Calculated properties

Crystal; Space group; Case; Method; Remark; Highest filled level above the bulk valence band (with a bulk gap of 0.77 eV) [eV]; Lowest empty level above the bulk valence band (with a bulk gap of 0.77 eV) [eV]
Si; #227; Frank partial bounding an extrinsic stacking fault, Burgers vector 1/3⟨111⟩, line along ⟨110⟩, fault plane (111), core structure: 5/7 ring, with every atom fourfold, dipole array with cores 19 Å apart; r2SCAN; the same calculation in HSE06 missed its lab check; 0.16; 0.42